First-principles data

compound; symmetry; theory; result
C11H10AuCl4N; P-1; r²SCAN+rVV10; "N-site V_zz 1.51 ×10²¹ V/m²; asymmetry parameter η of the N EFG tensor 0.85; absolute value of the nuclear quadrupole coupling constant of nitrogen 0.745 MHz; highest ν_NQR(N) 0.717 MHz"
ScPt9Ga2; P4/mmm; r2SCAN; "Sc-site V_zz -0.05 ×10²¹ V/m²; asymmetry parameter η of the Sc EFG tensor 0.00; absolute value of the nuclear quadrupole coupling constant of scandium 0.258 MHz; highest ν_NQR(Sc) 0.055 MHz; Ga-site V_zz -0.04 ×10²¹ V/m²"
SrZnSi; P6̄m2; r2SCAN; "Sr-site V_zz -2.43 ×10²¹ V/m²; asymmetry parameter η of the Sr EFG tensor 0.00; absolute value of the nuclear quadrupole coupling constant of strontium 17.9 MHz; highest ν_NQR(Sr) 2.99 MHz; Zn-site V_zz 9.84 ×10²¹ V/m²; asymmetry parameter η of the Zn EFG tensor 0.00"
BaNbF₆; R3̄m; r2SCAN; "Ba-site V_zz 1.10 ×10²¹ V/m²; asymmetry parameter η of the Ba EFG tensor 0.00; absolute value of the nuclear quadrupole coupling constant of barium 6.27 MHz; highest ν_NQR(Ba) 3.14 MHz; Nb-site V_zz -13.6 ×10²¹ V/m²; asymmetry parameter η of the Nb EFG tensor 0.00"
Eu₂Co(SO₄)₂(TeO₃)₂; P1̄; r²SCAN+U; "S-site V_zz 1.59 ×10²¹ V/m²; asymmetry parameter η of the S EFG tensor 0.48; absolute value of the nuclear quadrupole coupling constant of sulfur 2.67 MHz; highest ν_NQR(S) 1.39 MHz"
Sr₆Bi₂PI₃; C2/m; r²SCAN+rVV10; "Bi-site V_zz 12.5 ×10²¹ V/m²; asymmetry parameter η of the Bi EFG tensor 0.01; absolute value of the nuclear quadrupole coupling constant of bismuth 127 MHz; highest ν_NQR(Bi) 21.2 MHz; P-site V_zz 1.61 ×10²¹ V/m²; asymmetry parameter η of the P EFG tensor 0.01"
orthorhombic Pr₂NiO₄; Cmce; r²SCAN+U; "Ni-site V_zz 10.3 ×10²¹ V/m²; asymmetry parameter η of the Ni EFG tensor 0.02; absolute value of the nuclear quadrupole coupling constant of nickel 40.3 MHz; highest ν_NQR(Ni) 20.1 MHz"
SrSbTeO₆; P3̄1c; r2SCAN; "Sr-site V_zz -2.86 ×10²¹ V/m²; asymmetry parameter η of the Sr EFG tensor 0.05; absolute value of the nuclear quadrupole coupling constant of strontium 21.1 MHz; highest ν_NQR(Sr) 3.52 MHz; Sb-site V_zz 3.98 ×10²¹ V/m²; asymmetry parameter η of the Sb EFG tensor 0.00"